Calculated properties

With rev-vdW-DF2, we obtain for Li2RuBr6 in R-3 a min. optical phonon freq. at Γ (imag. as negative) of 59.25 1/cm.

Calculations on PdAu$_2$Zn$_2$ in R$\bar{3}$m, No. 166 with PET-OMat-S (machine-learned potential) yield a min. optical phonon freq. at Γ (imag. as negative) of 86.11 1/cm.